Crystal & Space group & System & Functional & Result & measured \\
\hline
ordered Sn$_{0.5}$Si$_{0.5}$O$_{2}$ & Cmmm, no. 65 & - & MACE-MPA-0 (machine-learned potential) & shear modulus (Hill average) 129.7 GPa; Young's modulus (Hill average) 326.8 GPa & - \\
wurtzite MgO & P63mc & on the lattice of ZnO & DFT (PBEsol) & shear modulus (Hill average) 49.02 GPa; Young's modulus (Hill average) 130.0 GPa; elastic constant C11 198.9 GPa; elastic constant C12 102.4 GPa; elastic constant C13 86.43 GPa & unstrained MgO (Fm-3m): shear modulus 130 GPa; unstrained MgO (cubic, Fm-3m): Young's modulus 320 GPa \\